DFT results

r²SCAN+rVV10 predicts that a single adsorbed Cu atom on Cu(100) surface-alloyed with Pb to 25% of the top layer (remark: not checked against measurements; the adatom is metastable, as it's lower once it enters or rearranges the surface; the added element's arrangement is assumed) has an Ed (hopping, easiest direction) of 0.457 eV and an exchange diffusion barrier with a surface atom of 0.273 eV.

RPBE predicts that a single Cu adatom on Ru(0001) with 0.25 ML Sb substituted into the top layer (remark: not checked against measurements; the added element's arrangement is assumed) has an Ed (hopping, easiest direction) of 0.493 eV and an exchange diffusion barrier with a surface atom of 0.812 eV.